Computed values

Formula & Symmetry & Method & Result & expt. \\
\hline
Sr2CuO2Br2 & I4/mmm & r²SCAN+U+rVV10 & largest spin moment within a sphere 0.58 μB & - \\
tetragonal Zr₃MnRu₄ & P4/mmm & r2SCAN & largest spin moment within a sphere 3.91 μB & - \\
orthorhombic Ni₆Cu₅Al & Immm & r2SCAN & largest spin moment within a sphere 0.13 μB & - \\
Y4Cu6MnS10 & P-1 & r2SCAN & largest spin moment within a sphere 4.29 μB & - \\
triclinic K₃NpMo₂O₁₀ & P-1 & r2SCAN & largest spin moment within a sphere 1.56 μB & - \\
tetragonal VNiPd₂ & I4/mmm & r2SCAN & largest spin moment within a sphere 1.29 μB & - \\
Bi2NiRuO6 & P21/c & r²SCAN+U & largest spin moment within a sphere 1.68 μB; best other order less best altermagnet -1.0 meV per magnetic atom & - \\
MnPt2Cu5 & Pbam & r2SCAN & largest spin moment within a sphere 3.98 μB; mean spin splitting in the top 1 eV of filled states 0.042 eV; mean spin splitting in the bottom 1 eV of empty states 0.081 eV; largest spin polarisation of a current 6 %; best other order less best altermagnet 4.0 meV per magnetic atom & - \\
molysite (FeCl3) & R-3 & r²SCAN+U+rVV10 & largest spin moment within a sphere 4.06 μB & ordered moment 4.3 μB (for Fe, 4.2 K) \\
orthorhombic Sc₆Co₂Ir & Immm & r2SCAN & largest spin moment within a sphere 0.76 μB & - \\
CoRuAsO6 & P-31c & r²SCAN+U & largest spin moment within a sphere 2.64 μB; best other order less best altermagnet -36 meV per magnetic atom & - \\
orthorhombic Sc₃Mg₂Ni₂ & Cmmm & r2SCAN & largest spin moment within a sphere 0.29 μB & - \\